First-principles data

DD-RSH-CAM gives As on O's site in cubic Y2O3 [Ia-3] a closest arsenic–yttrium distance, charge state -1 of 2.55 Å and a displacement of As from the lattice site in charge state -1 of 0.69 Å.